DFT results

orthorhombic TaPb₂ScO₆ (space group Amm2, no. 38), Cu-on-Pb substitution, 1/8 substitution by r2SCAN+rVV10 => net spin moment of the cell 1 μB, largest spin moment on one atom 0.632 μB
tetragonal AlAs (space group I4̄m2, no. 119), neutral vacancy on the As sublattice, biaxial ε_∥ = -1% on (001), 32 atoms/cell by PBE+D4 => net spin moment of the cell 0.925 μB, largest spin moment on one atom 0.034 μB
GaAlN2 (space group Cm), Cd substituting for Al (site 2 of 3), 1 in 9 by DFT-PBEsol => net spin moment of the cell 0.914 μB, largest spin moment on one atom 0.132 μB
trigonal GaSc₂N₃ (space group P3̄m1, no. 164), Cd-on-Ga substitution, 1/4 substitution by DFT-r2SCAN (remark: doubtful: the moment doesn't fit the electron count, so bands are partly filled on this k-mesh) => net spin moment of the cell 0.577 μB, largest spin moment on one atom 0.058 μB
GeSb₂SeTe₃, Cl-on-Te substitution (next to 3 Ge and 3 Sb) in a sheet, 1/12 substitution by DFT-PBE (remark: doubtful) => net spin moment of the cell 0.001 μB, largest spin moment on one atom 0.000 μB
tetragonal AlGaP₂ (space group P4̄m2, no. 115), neutral vacancy on the Al sublattice, 32-site supercell by DFT-PBEsol (remark: doubtful: the moment doesn't fit the electron count, so bands are partly filled on this k-mesh) => net spin moment of the cell 1.889 μB, largest spin moment on one atom 0.160 μB
rhombohedral TiSiC₂ (space group R3m, no. 160), N-on-C substitution (next to 1 Si and 3 Ti), 1/14 substitution by DFT-PBEsol (remark: doubtful: the moment doesn't fit the electron count, so bands are partly filled on this k-mesh) => net spin moment of the cell 0.692 μB, largest spin moment on one atom 0.066 μB
rhombohedral Al₃GaO₆ (space group R3, no. 146), Sn-on-Al substitution (site 2 of 3), 16.7% Sn-doped by DFT-PBE (remark: doubtful) => net spin moment of the cell 0.439 μB, largest spin moment on one atom 0.159 μB
monoclinic Nb₂YLaO₈ (space group C2, no. 5), Mo-on-Nb substitution (site 2 of 2), 1/4 substitution by DFT-PBEsol => net spin moment of the cell 1 μB, largest spin moment on one atom 0.734 μB
trigonal Al₄As₃Bi (space group P3m1, no. 156), neutral vacancy on the As sublattice (site 1 of 3), 32-site supercell by DFT-PBE (remark: doubtful) => net spin moment of the cell 0.000 μB, largest spin moment on one atom 0.000 μB
monoclinic Ti₃ZrO₈ (space group P2/m, no. 10), neutral vacancy on the O sublattice (site 2 of 4), 48-site supercell by optB86b-vdW => net spin moment of the cell 0.005 μB, largest spin moment on one atom 0.001 μB
rhombohedral BeK₄PAs (space group R3m, no. 160), neutral Be on the P site, 28-site supercell by HSE06@PBE (remark: doubtful: the moment doesn't fit the electron count, so bands are partly filled on this k-mesh) => net spin moment of the cell 1.168 μB, largest spin moment on one atom 0.069 μB
hexagonal MoWS₂Te₂ (space group P6̄m2, no. 187), neutral Mo on the Te site, -1.6% biaxial strain in the (0001) plane of the ordered structure, 24-atom supercell by DFT-PBE (remark: doubtful) => net spin moment of the cell 0.048 μB
hexagonal InAlO₃ (space group P6₃/mmc, no. 194), Ti-on-Al substitution, 1/8 substitution by PBE+U (remark: doubtful) => net spin moment of the cell 0.450 μB, largest spin moment on one atom 0.413 μB
cubic Al₃GaN₄ (space group P4̄3m, no. 215), Pb-on-Al substitution, 1/12 substitution by PBEsol+D3 => net spin moment of the cell 0.926 μB, largest spin moment on one atom 0.125 μB
trigonal Mo₂SSe₃ (space group P3m1, no. 156), neutral F interstitial, 24-site supercell by DFT-PBEsol (remark: doubtful) => net spin moment of the cell 0.004 μB, largest spin moment on one atom 0.001 μB
2H-SnS2 (space group P-3m1), Sb substituting for Sn, 1 in 9 by mBJ => net spin moment of the cell 0.926 μB, largest spin moment on one atom 0.130 μB
rocksalt PbSe, neutral Se on the Pb site, 32-site supercell by DFT-HSE06 (remark: doubtful: differences from other cells or methods may come from unequal k-meshes, smearings or other settings) => net spin moment of the cell 2 μB, largest spin moment on one atom 0.855 μB
monoclinic Si₂GeO₆ (space group C2, no. 5), neutral vacancy on the Si sublattice, 36-site supercell by DFT-PBE => net spin moment of the cell 4 μB, largest spin moment on one atom 0.808 μB
rhombohedral FeCrO₃ (space group R32, no. 155), neutral vacancy on the Fe sublattice, 40-site supercell by DFT-PBE => net spin moment of the cell 2.083 μB, largest spin moment on one atom 3.732 μB
monoclinic Ti₂SrBaO₆ (space group Pm, no. 6), neutral vacancy on the O sublattice (site 3 of 4), 30-site supercell by vdW-DF-cx (remark: doubtful: the moment doesn't fit the electron count, so bands are partly filled on this k-mesh) => net spin moment of the cell 0.905 μB, largest spin moment on one atom 0.222 μB
monoclinic NbTaK₂O₆ (space group Pm, no. 6), neutral vacancy on the O sublattice (site 4 of 5), 30-site supercell by DFT-PBEsol (remark: doubtful) => net spin moment of the cell 0.371 μB, largest spin moment on one atom 0.065 μB
monoclinic NaOH, neutral O interstitial, 24-site supercell by DFT-r2SCAN => net spin moment of the cell 2 μB, largest spin moment on one atom 1.008 μB
InGaN2 (space group R3m), neutral Ga vacancy, 28-atom cell by DFT (LDA) (remark: doubtful: the moment doesn't fit the electron count, so bands are partly filled on this k-mesh) => net spin moment of the cell 2.873 μB, largest spin moment on one atom 0.435 μB